{"compound": "Ge₃SeS₂", "space_group": "No. 46", "method": "DFT-LDA", "remark": "doubtful: it includes the strain energy of another functional's geometry", "excess enthalpy over a mechanical mixture of Amm2 GeS and Amm2 GeSe [meV per atom]": 0.489}